Computed values

h-BN (P63/mmc), O on N's site next to interstitial H, at the measured lattice, charge +1, spin 1/2, about Cs symmetry, nucleus: B with 3 N at 1.43 to 1.45 Å, 2.97 Å from the atom with the most spin, mean of 2 alike | r2SCAN on HSE06 geometries | ¹¹B nuclear quadrupole coupling eQV_zz/h 3.70 MHz | Voronoi spin population of the atom 0.008 electrons